Formula & Space group & System & Theory & Result \\
\hline
GeBi2SeTe3 & R3m & sheet, 2 layers & rev-vdW-DF2 & mean nearest-neighbor separation 3.000 Å; height difference Δz between the highest and lowest atoms 24.82 Å; avg. interlayer spacing 13.84 Å \\
MgSn2Br6 & P-31m & (10-10) surface, 6.2 Å film & GGA-PBEsol & mean nearest-neighbor separation 2.694 Å; vertical distance between the film's topmost and bottommost nuclei 4.010 Å; shortest interatomic distance d$_{min}$ 2.644 Å \\
fcc Co & - & (110)-oriented surface, film thickness 7.4 Å & GGA-PBEsol & mean nearest-neighbor separation 2.346 Å; vertical distance between the film's topmost and bottommost nuclei 5.882 Å; shortest interatomic distance d$_{min}$ 2.335 Å \\
rhombohedral ZrTaC$_2$ & R-3m & (10-10)-oriented surface, film thickness 4.6 Å & GGA-PBEsol & mean nearest-neighbor separation 2.090 Å; vertical distance between the film's topmost and bottommost nuclei 3.550 Å; shortest interatomic distance d$_{min}$ 1.996 Å \\